A Ga atom (bonded to 4 O; to 5 O without the defect; 2.51 Å from the defect) at an O vacancy (charge 0; the missing O was bonded to 3 In and 1 Ga; nearest metals In at 1.9 Å, In at 2.0 Å, In at 2.5 Å, Ga at 2.5 Å and Ga at 2.9 Å) in amorphous InGaZnO4 was studied in LAK on r2SCAN geometries (remark: such values missed their lab check; a learned potential made the glass; the sign means little, as η is near 1), where its quadrupole coupling C_Q of ⁷¹Ga equals -17.2 MHz.